Calculations on Pt$_2$BaGe (Pmmn) with r2SCAN meta-GGA yield a Fermi-level density of states of 0.35 per eV per atom.